Simulation summary

Task: estimate the r2SCAN shifted to the HSE06 gap result for the francium magnesium hydride Fr2MgH4 [I4/mmm, No. 139].
Answer: no(589 nm) 1.96 and refractive index n in the crystallographic c direction at λ = 589 nm 1.94

Task: estimate the r2SCAN+rVV10 shifted to the HSE06 gap result for Pd2GeO6 [C2/m, No. 12].
Answer: refractive index (589 nm, 40° from c) 2.30, refractive index n along [010] at λ = 589 nm 2.86 and real part of the refractive index at 589 nm with the electric field 47° off the a axis 2.97

Q: What does r2SCAN shifted to the HSE06 gap give for the potassium protactinium vanadium sulfide K3PaV2S6 [C2/m, No. 12]?
A: The refractive index at 589 nm normal to the ab plane is 2.27, the refractive index n along [010] at λ = 589 nm is 2.75 and the index of refraction along a at a wavelength of 589 nm is 2.75.

Task: estimate the r2SCAN+rVV10 shifted to the HSE06 gap result for the potassium thallium rhenium bromide KTlReBr6 [P-31c, No. 163].
Answer: no(589 nm) 2.15 and refractive index n in the crystallographic c direction at λ = 589 nm 2.17

Task: estimate the r2SCAN shifted to the HSE06 gap result for the lithium copper fluoride Li6CuF8 [I4/mmm, No. 139].
Answer: no(589 nm) 1.41 and refractive index n in the crystallographic c direction at λ = 589 nm 1.39

Q: What does r2SCAN+U shifted to the HSE06 gap give for SrLaMnSbO6 [Pc, No. 7]?
A: The 589 nm index of refraction with vibration direction nearly normal to (001) is 2.03, the refractive index n along [010] at λ = 589 nm is 2.05 and the real part of the refractive index at 589 nm with the electric field 8° off the a axis is 2.05.

Task: estimate the r2SCAN+rVV10 shifted to the HSE06 gap result for the barium lead selenide BaPb2Se3 [Immm, No. 71].
Answer: index of refraction along a at a wavelength of 589 nm 3.74, refractive index n along [010] at λ = 589 nm 5.03 and refractive index n in the crystallographic c direction at λ = 589 nm 3.71

Task: estimate the r2SCAN shifted to the HSE06 gap result for Cs2Rb3OsO6 [C2/m].
Answer: refractive index (589 nm, 33° from c) 1.70, refractive index at 589 nm in a direction 42° from the b axis 1.90 and real part of the refractive index at 589 nm with the electric field 50° off the a axis 2.00